Simulation summary

polar orthorhombic zirconia, C on the Zr site ($\mathrm{C_{Zr}}$); r2SCAN with HSE06 band edges (remark: a further charge may be stable); lowest stable charge state q: -2 e